{"compound": "cubic YHF", "space_group": "F-43m, #216", "system": "under an applied pressure of 12 GPa", "method": "DFT (r2SCAN)", "volume [Å³/atom]": 11.8}